DFT results

CeCo₂P₂ in No. 139, neutral Ce vacancy defect, 25-atom supercell, referenced to the pure elements / r2SCAN (remark: doubtful: it includes the strain energy of another functional's geometry) / energy of formation: 4.04 eV
In₄Ga₂P₅As in No. 6, neutral Ga vacancy defect (next to 4 P), 24-atom supercell, referenced to the pure elements / PBEsol (remark: doubtful) / energy of formation: 4.18 eV
TaMnGa₂ in No. 123, neutral He interstitial, 32-atom supercell, referenced to the pure elements / PET-OMat-S (machine-learned potential) / energy of formation: 6.22 eV
ordered Hf₀.₅Ti₀.₅Rh₃ in No. 123, neutral Ti antisite on the Hf site, 32-atom supercell, referenced to the pure elements / SOGGA11 (remark: doubtful: it includes the strain energy of another functional's geometry) / energy of formation: 0.40 eV
TaTi₂C₂Si in No. 164, neutral N interstitial, 48-atom supercell, referenced to the pure elements / HSE06 (remark: doubtful: it includes the strain energy of another functional's geometry) / energy of formation: -0.95 eV
SnGe3 in R3m, neutral Sn vacancy (site 2 of 2), 32-atom cell, Ge-rich / PBEsol / energy of formation: 2.17 eV
CaLaAl₂Si₂ in No. 164, neutral native Ca interstitial, 24-atom supercell, referenced to the pure elements / LDA (remark: doubtful: it includes the strain energy of another functional's geometry) / energy of formation: 1.36 eV
Zr₅Zn₂Sn in No. 69, neutral Sn vacancy defect, 32-atom supercell, referenced to the pure elements / SevenNet-l3i5 (machine-learned potential) / energy of formation: 3.34 eV